Simulation summary

formula  space group  method  remark  top zone-centre optical mode [cm^-1]
NbPt2  I4/mmm  PET-MAD-S 1.6 (machine-learned potential)  without LO-TO splitting  177